Ag4CuIn intermetallic (space group P4/mmm)
functional: HISS
remark: doubtful
mean density of states in a window of roughly ±0.4 eV centred on E_F: 0.249 states/eV per atom

RbGaP (space group C2/m), neutral Ga vacancy, 36-atom cell
functional: HSE
remark: doubtful
net spin magnetisation per cell: 0.500 μ_B
largest on-site spin moment: 0.125 μ_B

niobium tungsten chromium carbide (Nb2WCrC2) (space group P4mm)
functional: r²SCAN
lattice parameter a: 3.158 angstrom
lattice parameter c: 7.392 angstrom
volumetric mass density: 10.04 g cm⁻³
average nearest-neighbour interatomic distance: 2.071 angstrom
shortest interatomic distance: 1.950 angstrom

magnesium iron phosphide (Mg2Fe3P) (space group R-3m), neutral P vacancy, 24-atom cell
functional: HSE
remark: not the ground state; doubtful: the run may have ended in a false, metastable or unconverged electronic or spin state
mean density of states in a window of roughly ±0.4 eV centred on E_F: 0.398 states/eV per atom
spin polarisation near the Fermi level: -30.98 %

gold germanide (Au12Ge) (space group Im-3), (001) surface, 7.7 Å film
functional: HSE
remark: doubtful: it includes the strain energy of another functional's geometry
surface energy σ: 0.83 J/m2

potassium mercury thallium telluride (KHgTlTe) (space group F-43m)
functional: GGA-PBEsol
remark: without LO-TO splitting
highest phonon wavenumber at q = 0 (without LO–TO splitting): 122 1/cm

Ti2V2CrC5 (space group R3m), neutral Ti vacancy (site 2 of 2), 40-atom cell
functional: GGA-PBEsol
average outward movement of the atoms coordinating the defect site: 0.004 angstrom
displacement d_max of the most displaced host atom: 0.191 angstrom

VNi3, (10-10) film, about 8 Å thick, with Cu for the outermost Ni
functional: r²SCAN
mean density of states in a window of roughly ±0.2 eV centred on E_F: 0.698 states/eV per atom

Sc2CrC2 (space group C2/m), (001) surface, 11.0 Å film
functional: r²SCAN
surface energy σ: 2.14 J/m2

lanthanum platinum palladium silicide (LaPt2PdSi2) (space group P-3m1), (10-10) surface, 10.9 Å film
functional: r²SCAN
average nearest-neighbour interatomic distance: 2.507 angstrom
slab thickness between the outermost nuclei: 9.601 angstrom
shortest interatomic distance: 2.255 angstrom

MnNiSn (space group P63/mmc)
functional: TM
magnetic moment per atom: 1.22 μB/atom

Cs2AuMnBr6 (space group I4/mmm), (100) surface, 3.9 Å film
functional: r²SCAN
largest on-site spin moment: 3.905 μ_B

CsKSr2STe2 (space group Cm)
functional: MS2
orientationally averaged effective hole mass (harmonic average): 0.547 m0

Ti3Ru2Cu (space group P4/mmm), neutral Ti-on-Ru antisite, 24-atom cell
functional: r2SCAN+SOC
mean density of states in a window of roughly ±0.4 eV centred on E_F: 0.859 states/eV per atom

zirconium ruthenium germanide (Zr2RuGe2) (space group P4/mbm), neutral Zr vacancy, 30-atom cell
functional: r²SCAN
average outward movement of the atoms coordinating the defect site: -0.031 angstrom
displacement d_max of the most displaced host atom: 0.226 angstrom

Al4PAsBiSb (space group Pm)
functional: HSE
computed energy band gap: 0.72 eV

nickel tantalum sulfide (NiTa2S6), free-standing 2D crystal
functional: AM05
work function Φ: 5.52 eV

AgCu2Al4 intermetallic (space group R-3m)
functional: GGA-PBEsol
bulk elastic modulus: 106 GPa

hafnium vanadium oxide (HfVO4) (space group C2/m), (100) surface, 12.1 Å film
functional: r²SCAN
largest on-site spin moment: 0.796 μ_B

ZrCu2Sn intermetallic (space group P63/mmc), (10-10) surface, 3.7 Å film
functional: r2SCAN+SOC
work function Φ: 3.72 eV

ordered In0.75Ga0.25Sb (space group Amm2)
functional: WC
formation energy from the elements: -0.01 eV/atom

cesium silver chloride (CsAgCl2), (001)-oriented slab, about 11 Å thick, with Au for the outermost Ag
functional: HSE06@PBE
electron affinity: 3.18 eV

Ca2CuO3 (dicalcium cuprate) (space group Immm)
functional: r²SCAN
mean density of states in a window of roughly ±0.4 eV centred on E_F: 0.123 states/eV per atom

FeIr3 intermetallic (space group P4/mmm), substitutional Mg on the Ir site (site 1 of 2), 1 in 24
functional: r²SCAN
remark: doubtful: it includes the strain energy of another functional's geometry
energy of substitution: -0.22 eV

Hf4NbC2N3 (space group I4mm)
functional: PET-OMAD-S (machine-learned potential)
remark: without LO-TO splitting
highest phonon wavenumber at q = 0 (without LO–TO splitting): 657 1/cm

AlAsO4 (space group Cmmm)
functional: MACE-MPA-0 (machine-learned potential)
bulk elastic modulus: 203 GPa
expt.: AlAsO4 (trigonal, P3121): bulk modulus = 36 GPa

indium gallium aluminum antimonide (InGa3Al3Sb7) (space group P1), neutral O interstitial, 28-atom cell, from the pure elements
functional: r2SCAN+D3(BJ)-ATM
E_f: -2.18 eV

MoCr intermetallic (space group Cmmm), (010) surface, 6.4 Å film
functional: PET-OMat-S (machine-learned potential)
surface energy σ: 2.75 J/m2

beryllium yttrium chromium sulfide (BeY3CrS7) (space group P63), neutral Cu interstitial, 24-atom cell
functional: rVV10
remark: not the ground state; doubtful: the moment doesn't fit the electron count, so bands are partly filled on this k-mesh
net spin magnetisation per cell: 5.502 μ_B
largest on-site spin moment: 2.583 μ_B

lanthanum hafnium arsenide (La4HfAs5) (space group I4)
functional: TASK
mean density of states in a window of roughly ±0.2 eV centred on E_F: 0.199 states/eV per atom

Zr2PtAu3 intermetallic (space group P4mm), substitutional Hf on the Zr site (next to 6 Au and 4 Pt), 1 in 8
functional: HSE
remark: doubtful: it includes the strain energy of another functional's geometry
energy of substitution: 0.00 eV

Mn3P (space group Cmcm)
functional: HSE
remark: not the ground state
magnetic moment per atom: 2.71 μB/atom